Calculated properties

Calculations on C16H16BFeP in P-1 with r²SCAN+rVV10 yield a number of 3d electrons per iron atom in filled states of 6.7, a Fe 3d-band center vs. VBM (occupied states) of -0.76 eV, a number of 2p electrons per boron atom in filled states of 2.8, a B 2p-band center vs. VBM (occupied states) of -2.78 eV, a number of 2p electrons per carbon atom in filled states of 3.1 and a C 2p-band center vs. VBM (occupied states) of -5.64 eV.

Calculations on Fe14GaGe in Cmmm with DFT (r2SCAN) yield a number of 4s electrons per germanium atom in filled states of 1.5, an occupied Ge 4s band center relative to the Fermi level of -9.86 eV, a number of 4p electrons per germanium atom in filled states of 3.3 and an occupied Ge 4p band center relative to the Fermi level of -4.58 eV.

Calculations on Na6GaF12 in R-3 with DFT (r2SCAN) yield a number of 4s electrons per gallium atom in filled states of 0.4, a Ga 4s-band center vs. VBM (occupied states) of -4.29 eV, a number of 4p electrons per gallium atom in filled states of 0.6, a Ga 4p-band center vs. VBM (occupied states) of -2.42 eV, a number of 2p electrons per fluorine atom in filled states of 5.6 and a F 2p-band center vs. VBM (occupied states) of -1.36 eV.

Calculations on YbCu2Si2 in I4/mmm with DFT (r2SCAN) yield a number of 3p electrons per silicon atom in filled states of 3.2 and an occupied Si 3p band center relative to the Fermi level of -3.48 eV.

With DFT (r2SCAN), we obtain for Ba2Pt3AgGa4 in P-4m2 a number of 4s electrons per gallium atom in filled states of 1.4, an occupied Ga 4s band center relative to the Fermi level of -6.32 eV, a number of 4p electrons per gallium atom in filled states of 2.3 and an occupied Ga 4p band center relative to the Fermi level of -3.04 eV.

With r²SCAN+U+rVV10, we obtain for Tl2CoI4 in P2_1/m a number of 6s electrons per thallium atom in filled states of 2.0, a Tl 6s-band center vs. VBM (occupied states) of -3.98 eV, a number of 6p electrons per thallium atom in filled states of 0.9, a number of 3d electrons per cobalt atom in filled states of 7.4, a Co 3d-band center vs. VBM (occupied states) of -3.74 eV and a number of 5p electrons per iodine atom in filled states of 5.3.

With DFT (r2SCAN), we obtain for K4ReO4 in C2/m a number of 3p electrons per potassium atom in filled states of 5.9, a K 3p-band center vs. VBM (occupied states) of -15.13 eV, a number of 5d electrons per rhenium atom in filled states of 4.6, a Re 5d-band center vs. VBM (occupied states) of -4.42 eV, a number of 2p electrons per oxygen atom in filled states of 5.0 and an O 2p-band center vs. VBM (occupied states) of -4.34 eV.

With DFT (r2SCAN), we obtain for SrLaAu2Ge2 in Imm2 a number of 5d electrons per lanthanum atom in filled states of 2.0, an occupied La 5d band center relative to the Fermi level of -2.48 eV, a number of 4f electrons per lanthanum atom in filled states of 0.2, an occupied La 4f band center relative to the Fermi level of -1.63 eV, a number of 5d electrons per gold atom in filled states of 9.6 and an occupied Au 5d band center relative to the Fermi level of -4.98 eV.

Calculations on La3CoAlS7 in P63 with DFT (r2SCAN) yield a number of 5d electrons per lanthanum atom in filled states of 1.7, a number of 4f electrons per lanthanum atom in filled states of 0.2, a La 4f-band center vs. VBM (occupied states) of -1.71 eV, a number of 3d electrons per cobalt atom in filled states of 7.4, a Co 3d-band center vs. VBM (occupied states) of -2.47 eV and a number of 3p electrons per aluminum atom in filled states of 1.6.

With DFT (r2SCAN), we obtain for LaPd2Zn9 in I4_1/amd a number of 5d electrons per lanthanum atom in filled states of 3.0, an occupied La 5d band center relative to the Fermi level of -2.17 eV, a number of 4f electrons per lanthanum atom in filled states of 0.2, an occupied La 4f band center relative to the Fermi level of -1.45 eV, a number of 4d electrons per palladium atom in filled states of 9.6 and an occupied Pd 4d band center relative to the Fermi level of -3.35 eV.

With DFT (r2SCAN), we obtain for Li6Ac2O5(O2) in P-1 a number of 6d electrons per actinium atom in filled states of 1.2, an Ac 6d-band center vs. VBM (occupied states) of -1.93 eV, a number of 5f electrons per actinium atom in filled states of 0.5, an Ac 5f-band center vs. VBM (occupied states) of -1.33 eV, a number of 2p electrons per oxygen atom in filled states of 4.9 and an O 2p-band center vs. VBM (occupied states) of -1.58 eV.

Calculations on Ba3AgBiO6 in R-3c with DFT (r2SCAN) yield a number of 6p electrons per bismuth atom in filled states of 1.2, a Bi 6p-band center vs. VBM (occupied states) of -3.89 eV, a number of 2p electrons per oxygen atom in filled states of 5.2 and an O 2p-band center vs. VBM (occupied states) of -1.90 eV.

Calculations on ZrNiCu4 in F-43m with DFT (r2SCAN) yield a number of 4d electrons per zirconium atom in filled states of 3.3, an occupied Zr 4d band center relative to the Fermi level of -2.56 eV, a number of 3d electrons per nickel atom in filled states of 8.9, an occupied Ni 3d band center relative to the Fermi level of -1.34 eV, a number of 3d electrons per copper atom in filled states of 9.7 and an occupied Cu 3d band center relative to the Fermi level of -3.35 eV.

With DFT (r2SCAN), we obtain for Ra2BiScO6 in Fm-3m a number of 2p electrons per oxygen atom in filled states of 5.1 and an O 2p-band center vs. VBM (occupied states) of -1.46 eV.

Calculations on Ba3LaInW2O12 in R3m with DFT (r2SCAN) yield a number of 5p electrons per barium atom in filled states of 5.9, a Ba 5p-band center vs. VBM (occupied states) of -10.19 eV, a number of 5d electrons per lanthanum atom in filled states of 1.1, a La 5d-band center vs. VBM (occupied states) of -2.83 eV, a number of 4f electrons per lanthanum atom in filled states of 0.2 and a La 4f-band center vs. VBM (occupied states) of -1.79 eV.

With DFT (r2SCAN), we obtain for MoRu6Al5 in Immm a number of 4d electrons per molybdenum atom in filled states of 4.8, an occupied Mo 4d band center relative to the Fermi level of -3.69 eV, a number of 4d electrons per ruthenium atom in filled states of 7.5, an occupied Ru 4d band center relative to the Fermi level of -2.36 eV, a number of 3p electrons per aluminum atom in filled states of 2.0 and an occupied Al 3p band center relative to the Fermi level of -3.71 eV.